Computed values

Formula  Case  experiment  Functional  Static dielectric constant κ
nitratine (NaNO3)  +0.75% equibiaxial strain in (0001)  unstrained NaNO3 (R-3c): static permittivity = 6.85 (at 166 kHz)  PBEsol  5.5